HSE06 ΔSCF on r2SCAN+rVV10 geometries run on amorphous InGaZnO4 bearing 6.9 OH groups per square nanometer, N atom (in C4H13N2OSn; bonded to 2 C and Sn) of the adsorbed product of the step O-Sn(NMe2)3* + H2O → O-Sn(NMe2)2(OH)* + HNMe2 (earlier: Sn(NMe2)4 binds at O-H and loses NMe2 as HNMe2), adsorbed at a surface density of 0.86 × 10¹⁴ per cm² (remark: its lab check passed, but had no case like this; one small patch, and a learned potential made the glass; the surface is metastable, as it has a lower form; the product may have lower forms) finished: EB(N 1s) (adsorbate-free surface E_vac = 0, calibrated to one experimental line) = 402.09 eV
r2SCAN with HSE06 band edges run on InAl3As4 in P-43m, #215, K replacing In (K_{In}), ordered alloy, at the chemical-potential limit that minimizes the defect formation energy, μ_K = -1.18 eV and μ_In = -0.63 eV referenced to the elements (remark: not checked against measurements) finished: defect formation energy ΔHD,q (q = +1, EF = EV) = 3.33 eV, defect formation energy ΔHD,q (q = 0, EF = EV) = 3.79 eV, defect formation energy ΔHD,q (q = -1, EF = EV) = 4.54 eV, defect formation energy ΔHD,q (q = -2, EF = EV) = 5.85 eV, defect formation energy E^f for a mid-gap Fermi level = 3.47 eV
DD-RSH-CAM run on hawleyite (CdS), Ca replacing Cd (Ca_{Cd}) (remark: a charge may not be stable; a further charge may be stable) finished: maximum stable charge state = 2 e, lowest thermodynamically stable charge state = 0.00 e
DFT (r2SCAN) run on amorphous indium gallium oxide with an atomic In:Ga ratio of 3:1, O atom (bonded to 3 In; 2.91 Å from the defect) at interstitial H (charge +1; as a hydroxyl; nearest metals In at 2.5 Å, In at 2.7 Å, In at 2.9 Å, In at 3.2 Å and In at 3.3 Å) (remark: not checked against measurements; a learned potential made the glass; without the cell's charged background, about 0.2 eV higher per unit of positive charge; with the core hole its sign may differ) finished: O 1s binding energy shift without final-state effects, relative to the O average in the defect-free film = -0.36 eV, initial-state O 1s core-level binding energy shift relative to the same atom in the defect-free structure = -0.04 eV
DFT (r2SCAN) run on 2H-WS2, N–H complex (N_{S}–H_{i}), 2H polytype, at the measured lattice, charge 0, C3v symmetry, local vibrational mode: the highest of 4, mainly a stretch of N-H finished: Δω_harm (H→D at the defect) = -928.9 cm⁻¹, harmonic H/D frequency ratio with the defect's H replaced by D = 1.366, harmonic wavenumber shift Δν for ¹⁵N-for-¹⁴N substitution at the defect's nitrogen atom = -7.9 cm⁻¹
r2SCAN+rVV10 run on a 2-atom Mn cluster on bare MgO(100), lowest form found, unreacted with the surface (remark: this method missed its lab check) finished: Eb/n relative to isolated adatoms (positive = attractive) = 0.34 eV, binding energy of one atom to the rest of the adsorbed cluster, relative to an isolated adatom (positive if bound) = 0.68 eV, Eb = (E_slab + n E_atom − E_cluster/slab)/n = 1.32 eV
r2SCAN on r2SCAN+rVV10 geometries run on clean Co(0001), C atom (bonded to 3 H and N; one of 3 alike) of intact adsorbed NMe3, adsorbed at a surface density of 1.19 × 10¹⁴ per cm² finished: Bader charge on C in the ground state = 0.28 e, Bader charge on C in the core-hole state, including the charge of the hole = -0.81 e, change in adsorbate Bader electron population from the ground state to the core-hole state (overestimates electron transfer) = 0.36
r2SCAN-D4//rev-vdW-DF2 run on solid Fe(hfac)2(thf)2, molecular crystal, s.g. Pna2₁, 8 formula units per unit cell (remark: the same calculation in rev-vdW-DF2 missed its lab check on differences between like compounds) finished: energy of sublimation in the static-lattice approximation = 136.8 kJ/mol, enthalpy of sublimation at 298 K, estimated as the static sublimation energy minus 2RT = 131.9 kJ/mol, dispersion component (D4) of the static energy of sublimation = 82.6 kJ/mol
r2SCAN on HSE06 geometries run on HfZrO4 in Pc, #7, Al–Ti complex (Al_{Zr}–Ti_{Hf}), polar orthorhombic phase, Hf and Zr in alternate (001) planes, charge 0, spin 1/2, about C1 symmetry, nucleus: Zr with 7 O at 2.03 to 2.30 Å, 3.69 Å from the atom with the most spin (remark: a lower, rearranged state exists; the isotropic part lacks core polarization; in a test radical the isotropic part was over 25% off the all-electron value) finished: b(⁹¹Zr) (axial hf coupling, A∥ = a + 2b) = 0.15 MHz
rev-vdW-DF2 run on hydroxylated (101) face of α-cristobalite SiO2 with 4.9 OH nm⁻² present as single silanols, band of the antisymmetric C-H stretch of CH3 bonded to Mo (one mode per cell) at the reacting site after the step O-MoCl4* + AlMe3 → O-MoMeCl3* + AlMe2Cl (earlier: MoCl5 binds at O-H and loses Cl as HCl), 1.6 nm² per periodic cell (remark: not checked against measurements; the product may have lower forms) finished: infrared band strength per cell for out-of-plane polarisation = 0.1 km/mol
r2SCAN on HSE06 geometries run on GaN, Mn–Si complex (Mn_{Ga}–Si_{Ga}), charge 0, spin 5/2, about Cs symmetry, nucleus: Si with 4 N at 1.74 to 1.79 Å, part of the defect, 3.18 Å from the atom with the most spin finished: Voronoi atomic spin population ρ = 0.009 electrons
LC-ωPBE-D3(BJ)/SMD//B3LYP-D4 with no outer waters run on [V(H2O)6]³⁺(aq) + NH2OH(aq) ⇌ [V(NH2OH)(H2O)5]³⁺(aq) + H2O, ligand, in any protonation state: hydroxylamine (remark: the same calculation in ωB97M-V/SMD missed its lab check; the method's mean absolute error on like measurements is 10.4 log units) finished: lg K for complex formation at 25 °C = 8.9
r2SCAN+rVV10 run on cation-codoped polar orthorhombic ZrO2 containing Ga (9.38% of cation sites) and V (9.38% of cation sites), fully relaxed, single Zr26Ga3V3O64 SQS (remark: the polar phase is strongly distorted) finished: ECN(Ga) = 4.7, mean bond length at Ga sites = 1.952 Å, ECN(Zr) = 6.3, mean bond length at Zr sites = 2.125 Å, ECN(V) = 4.4, mean bond length at V sites = 1.803 Å
LAK on r2SCAN geometries run on a-Ga2O3, O atom (bonded to 3 Ga; 2.30 Å from the defect) at an O vacancy holding two H (charge 0; as two H on metals; the missing O was bonded to 3 Ga; nearest metals Ga at 1.7 Å, Ga at 2.1 Å, Ga at 2.9 Å, Ga at 3.2 Å and Ga at 3.5 Å) (remark: such values missed their lab check; a learned potential made the glass) finished: ¹⁷O NMR quadrupolar coupling parameter C_Q = 5.27 MHz
r2SCAN ΔSCF on r2SCAN+rVV10 geometries run on bare Cu(111), O atom (bonded to 3 Cu of the surface) of the adsorbed product of the step MoO2Cl2 → MoOCl2* + O*, coverage 1.14 per nm² (remark: its lab check passed, but had no case like this; not fully relaxed in its magnetic state; the product may have lower forms) finished: O 1s BE (vs. EF, one-point calibration to experiment) = 528.71 eV
r2SCAN+rVV10 run on Si(111)-(2×2) adatom and rest-atom structure, clean, etch step NF3(g) → F (on 1 Si) + NF2 (on 1 Si) (NF3 breaking its N-F bond), 1.54 nm² slab cell finished: r(F-N) at the TS, bond broken = 1.62 Å, lower bound on the imaginary frequency of the transition state = 370 cm⁻¹
r2SCAN+rVV10 run on InF3 (01-12) surface, ligand transfer F* + NbCl5 → Cl* + NbFCl4, which hands Cl to a top In atom (originally bonded to 6 F), 1.17 nm² slab cell finished: ZPE correction to the adsorption energy before reaction = 0.02 eV, ZPE correction to the reaction energy (separated reactants → separated products) = 0.00 eV
rev-vdW-DF2 run on solid Zr(hmds)2(NMe2)Cl, molecular crystal, space group P21/c, 8 formula units per primitive cell (remark: this method missed its lab check on differences between like compounds; this functional's sublimation energies depend on the pseudopotentials) finished: energy of sublimation in the static-lattice approximation = 133.3 kJ/mol, enthalpy of sublimation at 298 K, estimated as the static sublimation energy minus 2RT = 128.3 kJ/mol, E_coh (relative to isolated molecules at the in-crystal geometry) = 138.6 kJ/mol, negative of the monomer deformation energy in the crystal (−E_def) = -5.3 kJ/mol
r2SCAN+rVV10 run on Pca2_1 HfO2 (001) slab in vacuum (6 cation layers), c as the polar axis, (1×2) cell, adsorbates: 2 OH⁻ (positive face) and 2 H⁺ (negative face), defects per 52 Å² cell: 1 Be_Hf and 1 V_O, dopant site: outermost cation layer at the positive polar face (remark: this method missed its lab check; includes a lasting rearrangement of the host; includes a rearrangement of a face with the dopants in the middle) finished: Be segregation energy relative to the film center, negative when favorable = -0.635 eV per Be
DFT (r2SCAN) run on GB diffusion of Ca in the Σ5 (210)[001] symmetric tilt GB of fcc Rh (remark: this method missed its lab check; may depend on the cell's width) finished: change in diffusion activation energy from bulk to boundary (direction of lowest activation energy) = -0.36 eV, activation enthalpy of s·δ·Dgb relative to volume diffusion, lowest-energy direction = -2.29 eV
DFT (r2SCAN) run on C in Fd-3m, Al on C's site next to N on C's site, in its lowest form at each charge finished: (0/−) CTL above the VBM = 4.01 eV, rate of change with pressure of ET − EV for the (0/-1) level = 13 meV/GPa, linear pressure coefficient of E_CBM − ε(0/-1) = -8 meV/GPa
DFT (LDA) run on layered hexagonal GaN co-doped with 8.33 cat% Be and 8.33 cat% Zr, held flat, fully relaxed, single Ga40Be4Zr4N48 SQS (remark: not checked against measurements) finished: total energy relative to the wurtzite structure = 358.3 meV per formula unit
DD-PBE0 on HSE06 geometries run on AlN, Ga–Hf complex (Ga_{Al}–Hf_{Al}), charge 0, spin 1/2, about C1 symmetry, nucleus: Al with 4 N at 1.90 to 1.92 Å, 2.97 Å from the atom with the most spin finished: ²⁷Al CQ = -1.79 MHz, Voronoi atomic spin population ρ = 0.126 electrons
r2SCAN+rVV10 run on SnO2 (amorphous), reaction Sn-O + CH3OH → Sn-OCH3 + H-O of one molecule with one Sn-O bond, for cleavage of one 1.92 Å bond selected for a low transition-state energy, where the attacked Sn has 6 O neighbors and the departing O has 2 Sn neighbors, with an Sn–O–Sn angle of 140° (remark: this method missed its lab check on reaction energies; a learned potential made the glass; other bonds change too; the search is unsure in glasses with a metal; the attacked bond doesn't fully break) finished: ΔrG at 25 °C and gas partial pressures of 1 bar each = 1.27 eV, ΔrG at 400 °C and gas partial pressures of 1 bar each = 2.08 eV, ΔrG at 900 °C and gas partial pressures of 1 bar each = 3.11 eV
rev-vdW-DF2 run on adsorbed CHCC on Ir(100) finished: shortest C–Ir bond length between adsorbate and surface = 1.97 Å, longest C-C bond length in the adsorbate = 1.37 Å, length of the C–H bond in the adsorbed state = 1.09 Å
RPBE on r2SCAN geometries run on Os in P6_3/mmc, #194, Ta diffusing by the vacancy mechanism, Os-site substitutional–vacancy pair, vacancy also on the Os site (remark: the same calculation in r2SCAN missed its lab check on differences between solutes) finished: activation energy of diffusion with equilibrium vacancies = 5.91 eV, Ea for diffusion at constant cv = 2.83 eV
r2SCAN+rVV10//rev-vdW-DF2 run on H2O2(ads) on CO-precovered Mo(110) with a CO areal density of 12.5 × 10^14 cm⁻², slab cell with a surface area of 1.12 nm² (remark: the same calculation in rev-vdW-DF2 missed its lab check on clean surfaces) finished: ΔE_ads (negative for stable adsorption) = -1.06 eV
r2SCAN ΔSCF run on Pt(111)/a-ZrO2/Pt(111), O atom (bonded to 3 Zr at 2.10 to 2.17 Å; 3.0 Å into the amorphous ZrO2 from the electrode's outer plane) in a stack (remark: atoms' shifts narrowly missed their lab check; one small model of the interface; the shift's zero is unsure by a few tenths of an eV) finished: core-level shift (CLS) of O 1s from its mean binding energy in amorphous ZrO2 between 3 and 5.5 Å from the metal = 0.24 eV
r2SCAN+rVV10 run on a free-standing (100) film of 8 cation layers cut from tetragonal (P42/nmc) HfO2, indexed on a 3.6 × 3.6 × 5.2 Å cell, 2×1 cell, bare (remark: the same calculation in HSE06 missed its lab check; it may have no barrier to the lower form; only metastable; the k-mesh can miss a band edge) finished: ionization energy (IE) from the bulk VBM to the higher of the two faces' vacuum levels = 8.74 eV, ionisation energy from the bulk band edge (face with the lower vacuum level) = 7.15 eV
DFT (PBEsol) run on Sb/Au(111) (single adatom, B step, triangular microfacet) (remark: not checked against measurements) finished: adatom binding energy at the foot of the step, relative to the free atom (negative if bound) = -4.084 eV
hybrid DFT (HSE06) run on V_N defect in the interface region of Al2O3 on GaN(0001), at a depth of 1.5 Å in GaN, measured from interface 1 between its Ga face (0001) and Al2O3 (remark: one site in one model; the defect moves or rebonds away from this site; includes a wider rearrangement of the stack; this method missed its lab check) finished: trap energy ET − EV for the +3/+1 transition, with respect to the GaN valence band = 1.71 eV
r2SCAN + T-matrix and Boltzmann transport run on 3C-SiC in F-43m, interstitial Mn, charge +2, 5 unpaired electrons, no free-carrier scattering, 1e20 defects/cm³ (remark: this method missed its lab check on dopants that give free carriers; the defect's scattering is probably a little low; leaves out scattering by the defect's spin or reorientation; may not be converged in the phonon mesh) finished: lattice thermal conductivity κL at room temperature with the defect modeled as a massless force-constant perturbation = 315 W/m-K